| Formula | System | Theory | Remark | Mean O K-edge centroid energy for O bonded to 1 In, 1 Ga and 2 Zn (5 sites, 528–548 eV window, 1 eV broadening, calibrated against the experimental ZnO peak) [eV] | E_centroid (O K-edge XAS, 528–548 eV, 1 eV broadening, calibrated to expt. ZnO peak, avg. of the 7 sites bonded to 1 In + 3 Zn) [eV] | Site-averaged O K-edge onset shift ΔE_onset (30 sites, relative to the same atom in the defect-free cell) [eV] | Change in onset energy of an atom's O K-edge absorption on introducing the defect, lowest of 30 sites [eV] | Defect-induced shift of the O K-edge XAS onset for the same atom (highest of 30 sites) [eV] | O K-edge onset shift std. dev. (1σ, 30 sites) [eV] |
|---|---|---|---|---|---|---|---|---|---|
| amorphous In-Ga-Zn oxide (In:Ga:Zn = 2:1:3) | O atom (of those within 4 Å) whose 1s level changes most at an O vacancy (charge +2) | r²SCAN with half a core hole | such values missed their lab check; a learned potential made the glass; some sites include a lasting rearrangement of the glass | 538.84 | 538.56 | -0.19 | -1.06 | 0.49 | 0.36 |